| Crystal | Space group | Theory | Mean electron effective mass [electron masses] |
|---|---|---|---|
| PbEr2S4 | Pnma | r²SCAN | 1.70 |
| trigonal OsInBaO6 | P312 | r²SCAN | 3.70 |
| monoclinic RhCa2F8 | C2/m | r²SCAN | 11.00 |
| Li3DyEr2Te6 | C2/m | r²SCAN+rVV10 | 0.39 |